Computed values

a-In-Ga-Zn-O (In:Ga:Zn = 1:3:6) containing an H_i defect, charge -1, with H bonded to In at 1.82 Å, Zn at 1.90 Å, and 2.47 Å from the nearest O by r2SCAN (remark: a learned potential made the glass; this method's wavenumbers just missed their lab check) -> ω$_{max}$ of H (harmonic) 1569 cm-1, net Bader charge of H -0.45 e
O vacancy filled by one H in amorphous In-Ga-Zn oxide, In:Ga:Zn atomic ratio 1:1:2, charge -1, with H bonded to Ga at 1.66 Å, In at 2.15 Å, and 2.37 Å from the nearest O by r2SCAN (remark: a learned potential made the glass; this method's wavenumbers just missed their lab check) -> ω$_{max}$ of H (harmonic) 1512 cm-1, net Bader charge of H -0.47 e
O vacancy filled by one H in amorphous In-Ga-Zn oxide, In:Ga:Zn atomic ratio 1:2:1, charge -1, with H bonded to In at 1.76 Å, Zn at 1.94 Å, and 2.67 Å from the nearest O by r2SCAN (remark: a learned potential made the glass; this method's wavenumbers just missed their lab check) -> ω$_{max}$ of H (harmonic) 1656 cm-1, net Bader charge of H -0.39 e
H interstitial in amorphous In-Si-O (In:Si = 5:1), charge -1, with H bonded to In at 1.77 Å, and 2.62 Å from the nearest O by r2SCAN (remark: a learned potential made the glass; this method's wavenumbers just missed their lab check) -> ω$_{max}$ of H (harmonic) 1613 cm-1, net Bader charge of H -0.42 e
H_O in a-GaZnO (Ga:Zn = 1:5), charge -1, with H bonded to Zn at 1.77 Å, Zn at 1.80 Å, and 2.60 Å from the nearest O by r2SCAN (remark: a learned potential made the glass; this method's wavenumbers just missed their lab check) -> ω$_{max}$ of H (harmonic) 1071 cm-1, net Bader charge of H -0.46 e
H_O in a-InGaZnO$_{4}$ (cooling rate 3 K/ps), charge +1, with H bonded to In at 1.85 Å, and 2.52 Å from the nearest O by r2SCAN (remark: a learned potential made the glass; this method's wavenumbers just missed their lab check) -> ω$_{max}$ of H (harmonic) 1367 cm-1, net Bader charge of H -0.45 e
H_O in a-GaZnO (Ga:Zn = 1:2), charge -1, with H bonded to Ga at 1.58 Å, Zn at 1.89 Å, and 2.60 Å from the nearest O by r2SCAN (remark: a learned potential made the glass; this method's wavenumbers just missed their lab check) -> ω$_{max}$ of H (harmonic) 1848 cm-1, net Bader charge of H -0.46 e
O vacancy filled by one H in amorphous In-Ga-Zn oxide, In:Ga:Zn atomic ratio 1:4:1, charge -1, with H bonded to Ga at 1.58 Å, Ga at 1.92 Å, and 2.30 Å from the nearest O by r2SCAN (remark: a learned potential made the glass; this method's wavenumbers just missed their lab check) -> ω$_{max}$ of H (harmonic) 1828 cm-1, net Bader charge of H -0.42 e
H interstitial in amorphous In$_{2}$O$_{3}$, charge -1, with H bonded to In at 1.84 Å, In at 1.99 Å, and 2.50 Å from the nearest O by r2SCAN (remark: a learned potential made the glass; this method's wavenumbers just missed their lab check) -> ω$_{max}$ of H (harmonic) 1468 cm-1, net Bader charge of H -0.44 e
interstitial H in amorphous In-Ga-Zn oxide (In:Ga:Zn = 4:2:3), charge -1, with H bonded to Zn at 1.57 Å, In at 2.14 Å, and 2.51 Å from the nearest O by r2SCAN (remark: a learned potential made the glass; this method's wavenumbers just missed their lab check) -> ω$_{max}$ of H (harmonic) 1741 cm-1, net Bader charge of H -0.43 e
interstitial H in amorphous In-Ga-Zn oxide (In:Ga:Zn = 2:1:1), charge -1, with H bonded to In at 1.76 Å, and 2.44 Å from the nearest O by r2SCAN (remark: a learned potential made the glass; this method's wavenumbers just missed their lab check) -> ω$_{max}$ of H (harmonic) 1677 cm-1, net Bader charge of H -0.42 e
H_O in a-InZnO (In:Zn = 1:5), charge -1, with H bonded to Zn at 1.79 Å, Zn at 1.82 Å, Zn at 2.00 Å, and 2.69 Å from the nearest O by r2SCAN (remark: a learned potential made the glass; this method's wavenumbers just missed their lab check) -> ω$_{max}$ of H (harmonic) 1151 cm-1, net Bader charge of H -0.49 e
H_O in a-InZnO (In:Zn = 1:3), charge +1, with H bonded to Zn at 1.68 Å, Zn at 1.72 Å, and 2.74 Å from the nearest O by r2SCAN (remark: a learned potential made the glass; this method's wavenumbers just missed their lab check) -> ω$_{max}$ of H (harmonic) 1423 cm-1, net Bader charge of H -0.45 e
an O vacancy holding one H in amorphous Sn-Zn oxide (Sn:Zn = 1:2), charge +1, with H bonded to Sn at 1.86 Å, Sn at 2.11 Å, and 2.57 Å from the nearest O by r2SCAN (remark: a learned potential made the glass; this method's wavenumbers just missed their lab check) -> ω$_{max}$ of H (harmonic) 1404 cm-1, net Bader charge of H -0.46 e
H_O in a-InZnO (In:Zn = 2:1), charge +1, with H bonded to In at 1.79 Å, Zn at 1.81 Å, and 2.48 Å from the nearest O by r2SCAN (remark: a learned potential made the glass; this method's wavenumbers just missed their lab check) -> ω$_{max}$ of H (harmonic) 1568 cm-1, net Bader charge of H -0.40 e
an O vacancy holding one H in amorphous In-Ga-Zn oxide (In:Ga:Zn = 2:3:1), charge +1, with H bonded to Ga at 1.62 Å, In at 2.25 Å, and 2.54 Å from the nearest O by r2SCAN (remark: a learned potential made the glass; this method's wavenumbers just missed their lab check) -> ω$_{max}$ of H (harmonic) 1695 cm-1, net Bader charge of H -0.47 e
O vacancy filled by one H in amorphous In-Ga-Zn oxide, In:Ga:Zn atomic ratio 3:1:2, charge +1, with H bonded to In at 1.87 Å, In at 2.10 Å, and 2.91 Å from the nearest O by r2SCAN (remark: a learned potential made the glass; this method's wavenumbers just missed their lab check) -> ω$_{max}$ of H (harmonic) 1306 cm-1, net Bader charge of H -0.44 e
H interstitial in amorphous In-Ga-O (In:Ga = 1:1), charge -1, with H bonded to Ga at 1.61 Å, Ga at 1.97 Å, and 2.42 Å from the nearest O by r2SCAN (remark: a learned potential made the glass; this method's wavenumbers just missed their lab check) -> ω$_{max}$ of H (harmonic) 1714 cm-1, net Bader charge of H -0.45 e
H interstitial in amorphous Ga-Zn-O (Ga:Zn = 5:1), charge -1, with H bonded to Ga at 1.55 Å, Zn at 2.02 Å, and 2.69 Å from the nearest O by r2SCAN (remark: a learned potential made the glass; this method's wavenumbers just missed their lab check) -> ω$_{max}$ of H (harmonic) 1936 cm-1, net Bader charge of H -0.37 e
O vacancy filled by one H in amorphous In-Ga-Zn oxide, In:Ga:Zn atomic ratio 5:1:6, charge -1, with H bonded to Zn at 1.73 Å, In at 1.81 Å, and 2.57 Å from the nearest O by r2SCAN (remark: a learned potential made the glass; this method's wavenumbers just missed their lab check) -> ω$_{max}$ of H (harmonic) 1582 cm-1, net Bader charge of H -0.44 e
O vacancy filled by one H in amorphous In-Ga-Zn oxide, In:Ga:Zn atomic ratio 2:1:2, charge -1, with H bonded to Ga at 1.71 Å, Ga at 1.87 Å, and 2.45 Å from the nearest O by r2SCAN (remark: a learned potential made the glass; this method's wavenumbers just missed their lab check) -> ω$_{max}$ of H (harmonic) 1473 cm-1, net Bader charge of H -0.49 e
a-In-Sn-Zn-O (In:Sn:Zn = 3:1:2) containing an H_i defect, charge -1, with H bonded to In at 1.77 Å, In at 1.94 Å, and 2.12 Å from the nearest O by r2SCAN (remark: a learned potential made the glass; this method's wavenumbers just missed their lab check) -> ω$_{max}$ of H (harmonic) 1642 cm-1, net Bader charge of H -0.36 e
O vacancy filled by one H in amorphous In-Ga-Zn oxide, In:Ga:Zn atomic ratio 10:1:1, charge -1, with H bonded to In at 1.80 Å, In at 2.12 Å, and 2.27 Å from the nearest O by r2SCAN (remark: a learned potential made the glass; this method's wavenumbers just missed their lab check) -> ω$_{max}$ of H (harmonic) 1664 cm-1, net Bader charge of H -0.45 e
interstitial H in amorphous In-Ga oxide (In:Ga = 1:2), charge -1, with H bonded to In at 1.87 Å, Ga at 1.90 Å, and 2.58 Å from the nearest O by r2SCAN (remark: a learned potential made the glass; this method's wavenumbers just missed their lab check) -> ω$_{max}$ of H (harmonic) 1397 cm-1, net Bader charge of H -0.45 e
H_O in a-InHfO (In:Hf = 5:1), charge -1, with H bonded to In at 1.68 Å, In at 2.30 Å, and 2.17 Å from the nearest O by r2SCAN (remark: a learned potential made the glass; this method's wavenumbers just missed their lab check) -> ω$_{max}$ of H (harmonic) 1989 cm-1, net Bader charge of H -0.37 e
interstitial H in amorphous In-Ga-Zn oxide (In:Ga:Zn = 1:3:2), charge -1, with H bonded to Zn at 1.58 Å, and 2.56 Å from the nearest O by r2SCAN (remark: a learned potential made the glass; this method's wavenumbers just missed their lab check) -> ω$_{max}$ of H (harmonic) 1686 cm-1, net Bader charge of H -0.45 e
H interstitial in amorphous In-Ga-O (In:Ga = 1:5), charge -1, with H bonded to Ga at 1.58 Å, Ga at 1.93 Å, and 2.26 Å from the nearest O by r2SCAN (remark: a learned potential made the glass; this method's wavenumbers just missed their lab check) -> ω$_{max}$ of H (harmonic) 1875 cm-1, net Bader charge of H -0.43 e
interstitial H in amorphous In-Ga oxide (In:Ga = 3:1), charge -1, with H bonded to In at 1.74 Å, In at 2.09 Å, and 2.40 Å from the nearest O by r2SCAN (remark: a learned potential made the glass; this method's wavenumbers just missed their lab check) -> ω$_{max}$ of H (harmonic) 1848 cm-1, net Bader charge of H -0.42 e